1. In$_{0.9375}$Ga$_{0.0625}$P$_{0.5}$Sb$_{0.5}$/Al$_{x}$Ga$_{1-x}$Sb (x = 0.8125) on GaSb(001): HSE06 + spin-orbit coupling electron barrier from the first layer into the second 0.858 eV, hole barrier from the first layer into the second -0.006 eV, calculated first layer's gap 0.519 eV, calculated second layer's gap 1.371 eV
2. In$_{0.375}$Al$_{0.25}$Ga$_{0.375}$As$_{0.5}$Sb$_{0.5}$/Al$_{0.9375}$Ga$_{0.0625}$As$_{0.0625}$Sb$_{0.9375}$ on GaSb(001): HSE06 + spin-orbit coupling electron barrier from the first layer into the second 0.721 eV, hole barrier from the first layer into the second 0.094 eV, calculated first layer's gap 0.659 eV, calculated second layer's gap 1.474 eV
3. Al0.9375Ga0.0625As0.125Sb0.875/Al0.0625Ga0.9375Sb on InAs0.8125Sb0.1875(001): HSE06 + spin-orbit coupling electron barrier from the first layer into the second -0.404 eV, hole barrier from the first layer into the second -0.448 eV, calculated first layer's gap 1.371 eV, calculated second layer's gap 0.518 eV
4. AlAs$_{1-x}$Sb$_{x}$ (x = 0.1875)/In$_{x}$Al$_{1-x}$As (x = 0.25) on AlP$_{0.5}$Sb$_{0.5}$(001): HSE06 + spin-orbit coupling electron barrier from the first layer into the second 0.145 eV, hole barrier from the first layer into the second 0.138 eV, calculated first layer's gap 1.582 eV, calculated second layer's gap 1.865 eV
5. KNbO$_{3}$/CaZrO$_{3}$ on SrTiO$_{3}$(001): a dielectric-dependent hybrid + spin-orbit coupling (remark: this method failed a lab check: barrier for electrons) electron barrier from the first layer into the second 2.993 eV
6. Al0.0625Ga0.9375As/AlAs0.8125P0.125Sb0.0625 on GaAs(110): HSE06 + spin-orbit coupling electron barrier from the first layer into the second 0.000 eV, hole barrier from the first layer into the second 0.417 eV, calculated first layer's gap 1.377 eV, calculated second layer's gap 1.794 eV
7. ZnTe/InAs on InAs(110): HSE06 + spin-orbit coupling (remark: this method failed a lab check: barrier for electrons) electron barrier from the first layer into the second -1.567 eV
8. AlN/In$_{0.25}$Al$_{0.625}$Ga$_{0.125}$N on GaN(0001): HSE06 + spin-orbit coupling electron barrier from the first layer into the second -1.398 eV, calculated first layer's gap 5.080 eV, calculated second layer's gap 3.343 eV
9. In$_{x}$Ga$_{1-x}$P (x = 0.125)/AlAs$_{1-x}$P$_{x}$ (x = 0.75) on Al$_{0.25}$Ga$_{0.75}$P(110): HSE06 + spin-orbit coupling electron barrier from the first layer into the second -0.532 eV, hole barrier from the first layer into the second 0.428 eV, calculated first layer's gap 2.055 eV, calculated second layer's gap 1.951 eV
10. Ba$_{x}$Pb$_{1-x}$TiO$_{3}$ (x = 0.5)/PbSnO$_{3}$ on PbSnO$_{3}$(001): a dielectric-dependent hybrid + spin-orbit coupling (remark: this method failed a lab check: barrier for electrons) electron barrier from the first layer into the second 0.309 eV
11. In$_{x}$Al$_{1-x}$Sb (x = 0.5)/In$_{0.9375}$Ga$_{0.0625}$As$_{0.375}$Sb$_{0.625}$ on In$_{0.625}$Ga$_{0.375}$Sb(001): HSE06 + spin-orbit coupling (remark: a layer has next to no gap) electron barrier from the first layer into the second -0.931 eV, hole barrier from the first layer into the second -0.080 eV, calculated first layer's gap 0.961 eV, calculated second layer's gap -0.050 eV
12. PbHfO$_{3}$/Na$_{x}$Ag$_{1-x}$TaO$_{3}$ (x = 0.5) on La$_{0.5}$Y$_{0.5}$ScO$_{3}$(001): a dielectric-dependent hybrid + spin-orbit coupling (remark: this method failed a lab check: barrier for electrons) electron barrier from the first layer into the second 0.059 eV
13. GaAs/In$_{0.125}$Al$_{0.5625}$Ga$_{0.3125}$As$_{0.75}$P$_{0.25}$ on GaAs(001): HSE06 + spin-orbit coupling electron barrier from the first layer into the second 0.255 eV, hole barrier from the first layer into the second 0.386 eV, calculated first layer's gap 1.304 eV, calculated second layer's gap 1.946 eV
14. β-Al$_{x}$In$_{1-x}$GaO$_{3}$ (x = 0.75)/β-Al$_{x}$In$_{1-x}$GaO$_{3}$ (x = 0.5) on β-Al$_{0.75}$In$_{0.25}$GaO$_{3}$(001): a dielectric-dependent hybrid + spin-orbit coupling electron barrier from the first layer into the second -0.483 eV, calculated first layer's gap 5.496 eV, calculated second layer's gap 4.816 eV
15. GaAs/GaAs$_{1-x}$Sb$_{x}$ (x = 0.1875) on GaAs(001): HSE06 + spin-orbit coupling electron barrier from the first layer into the second -0.010 eV, hole barrier from the first layer into the second -0.305 eV, calculated first layer's gap 1.304 eV, calculated second layer's gap 0.989 eV
16. β-(In$_{x}$Ga$_{1-x}$)$_{2}$O$_{3}$ (x = 0.125)/β-Al$_{0.25}$In$_{0.5}$Ga$_{1.25}$O$_{3}$ on β-Ga$_{2}$O$_{3}$(010): a dielectric-dependent hybrid + spin-orbit coupling electron barrier from the first layer into the second -0.094 eV, calculated first layer's gap 4.846 eV, calculated second layer's gap 4.582 eV